MACE-MPA-0 (machine-learned potential) run on SnZrGe₂O₇ [C2] (remark: without LO-TO splitting) finished: highest optical phonon frequency at Γ = 801 cm⁻¹
PBEsol run on La-Ag-In compound LaAg₄In [Cmmm] (remark: without LO-TO splitting) finished: highest optical phonon frequency at Γ = 206 cm⁻¹
r2SCAN run on RuSbAs [Pmn2₁], on the lattice of NiSbAs (remark: without LO-TO splitting) finished: highest optical phonon frequency at Γ = 299 cm⁻¹
PET-OMat-S (machine-learned potential) run on Pd5AgTe [P4/mmm] (remark: without LO-TO splitting) finished: highest optical phonon frequency at Γ = 194 cm⁻¹
PET-OMat-S (machine-learned potential) run on Sn₂SiC [P3m1], +2% uniaxial strain along [0001] (remark: without LO-TO splitting) finished: highest optical phonon frequency at Γ = 478 cm⁻¹
r2SCAN run on chalcopyrite AgTlSe₂, -2.25% biaxial strain in the (100) plane, other dimensions held (remark: without LO-TO splitting) finished: highest optical phonon frequency at Γ = 189 cm⁻¹
r2SCAN run on InGa₃P₂Sb₂ [Pm], -4.5% uniaxial strain along [100], other dimensions held (remark: without LO-TO splitting) finished: highest optical phonon frequency at Γ = 364 cm⁻¹
MACE-MPA-0 (machine-learned potential) run on BeCd3STe3 [P3m1] (remark: without LO-TO splitting) finished: highest optical phonon frequency at Γ = 430 cm⁻¹